1. regular Si atom (as a self-trapping site) near the interface of amorphous SiO2 on amorphous InGaZnO4, 0.4 Å into the amorphous SiO2 from interface 2, at a site bonded to 4 O, Fermi level at the VBM of amorphous InGaZnO4: HSE (remark: one site in one model; not checked against measurements) formation energy from the neutral site as built (charge 0) 0.00 eV
2. regular O atom (as a self-trapping site) near the interface of amorphous HfO2 on amorphous InGaZn4O7, 3.6 Å into the amorphous HfO2 from interface 2, at a site bonded to 3 Hf, Fermi level at the VBM of amorphous InGaZn4O7: r²SCAN (remark: one site in one model; not checked against measurements) formation energy from the neutral site as built (charge +1) -0.18 eV, formation energy from the neutral site as built (charge 0) 0.00 eV